DFT results

- Ga$_{4}$AsSb$_{3}$ [Fmm2, #42], Amm2 order with 50% unlike pairs: PBE heat of formation -0.2 eV per atom
- Fe$_{13}$Sn$_{3}$ [Pm$\bar{3}$m, #221]: PBE (remark: doubtful: it includes the strain energy of another functional's geometry) heat of formation 0.2 eV per atom
- Pd$_{3}$AuCu$_{4}$ [Pmm2, #25]: PBE (remark: doubtful: it includes the strain energy of another functional's geometry) heat of formation -0.1 eV per atom
- MnFeNi$_{6}$ [P4/mmm, #123]: LDA heat of formation 0.0 eV per atom
- MgVPBr [P4/mmm]: PBE heat of formation -0.3 eV per atom
- Ag3Cu3Sb2 [Pmm2]: LDA heat of formation 0.1 eV per atom
- LuCoSi$_{2}$O$_{7}$ [Cmme, #67]: PBE+U heat of formation -2.9 eV per atom
- indium(III) nitride [F$\bar{4}$3m, #216]: LDA heat of formation -0.3 eV per atom; vs experimental value: InN (P63mc): formation enthalpy -17 kJ/mol
- LuPtCu$_{4}$ [F$\bar{4}$3m, #216]: LDA heat of formation -0.5 eV per atom
- NbMoWTiO$_{8}$ [Pm, #6]: PBEsol heat of formation -2.4 eV per atom
- Cd$_{2}$AsI [R$\bar{3}$m, #166]: PBE heat of formation -0.3 eV per atom
- Ge$_{2}$ZrTiO$_{6}$ [I4mm, #107]: SevenNet-0 (machine-learned potential) heat of formation -2.2 eV per atom
- CdCu$_{5}$O$_{6}$ [Cm, #8]: MACE-MPA-0 (machine-learned potential) heat of formation -0.6 eV per atom
- InF3 [Fm-3m]: PBEsol heat of formation -2.0 eV per atom; vs experimental value: InF3 (R-3c): formation enthalpy -1189.9 kJ/mol (298 K)
- Na$_{5}$Cl$_{4}$Br [R$\bar{3}$m, #166]: BLYP (remark: doubtful: it includes the strain energy of another functional's geometry) heat of formation -1.9 eV per atom
- Ti2Ga3 [P4/m]: PBE heat of formation -0.5 eV per atom
- CdCrO$_{2}$ [Cmmm, #65]: PBEsol (remark: doubtful: it includes the strain energy of another functional's geometry) heat of formation -1.1 eV per atom
- LaYSc$_{2}$O$_{6}$ [P$\bar{3}$m1, #164]: MACE-MPA-0+D3(BJ) (machine-learned potential) heat of formation -3.7 eV per atom
- Pt2Ni2SiGe3 [Pm]: LDA heat of formation -0.4 eV per atom
- Sr$_{2}$ZrTiO$_{6}$ [P4/mmm, #123]: PBEsol heat of formation -3.3 eV per atom
- LuYFe$_{4}$ [F$\bar{4}$3m, #216]: r2SCAN+rVV10 (remark: doubtful: it includes the strain energy of another functional's geometry) heat of formation 0.0 eV per atom
- Li2CdMnF7 [Imma, No. 74]: PBE+U heat of formation -2.7 eV per atom
- Li2Ga2SeTe3 [Fmm2]: PBEsol heat of formation -0.6 eV per atom
- Ti2TaWRu4 [P4/mmm]: rev-vdW-DF2 (remark: doubtful: it includes the strain energy of another functional's geometry) heat of formation -0.4 eV per atom